First-principles data

r²SCAN with HSE06 band edges run on monoclinic HfO2 (No. 14), Co substitutional on Hf (Co(Hf)) (remark: less sure for a partly filled d or f shell; the host's gap may be too narrow; this method missed its lab check) finished: charge-state transition level (2-/3-) referenced to the VBM = 5.36 eV, charge-state transition level (2-/3-) under the CBM = 0.32 eV
r²SCAN+rVV10 run on Mo(110) + 3.6 Cl nm⁻² (terrace), etch step *MoO2 + *Cl → MoO2Cl(g) (the Mo is an adatom, and takes Cl from the terrace), cell area 1.12 nm² (remark: not checked against measurements; a higher saddle may lie on the way; the open-shell product is less sure) finished: Ea,overall (largest rise from any state to a later one, incl. desorption) = 6.22 eV